| Formula | Symmetry | Functional | Remark | Minimum optical phonon frequency ω_min at the Γ point (imaginary modes negative) [cm⁻¹] |
|---|---|---|---|---|
| HfMn2Zn3 | P4/mmm | PBEsol | not the ground state | 100.3 |
| AlRh7 | Fm-3m | GFN1-xTB (tight binding) | - | 108.7 |